First-principles data

crystal; symmetry; system; theory; result; experimental value
S4Se2Sn3Te2Ti; C2/m; -; PET-OMAD-S (machine-learned potential); "shear modulus (Hill average) 17.44 GPa; Young's modulus (Hill average) 45.26 GPa; highest zone-centre vibration of the computed cell 310.1 cm⁻¹; energy of mixing from TiSn3S4Te4 and TiSn3S4Se4 in the C2/m structure -3.530 meV/atom; Poisson's ratio (Hill average) 0.298; longitudinal speed of sound in a polycrystal 3.410 km/s"; -
CdHgTe2; P3m1; (11-20) surface, 11.5 Å film; DFT-PBEsol; electron affinity 4.2 eV; -
Ge2Ru; -; (111) thin film, about 14 Å thick; DFT-r2SCAN; work function 4.7 eV; -
zinc-blende CdSe; -; (110) surface, 12.9 Å film; HSE06@PBE; ionization energy 6.2 eV; CdSe (wurtzite, P63mc): ionisation energy 6.62 eV ((110) face, photothreshold)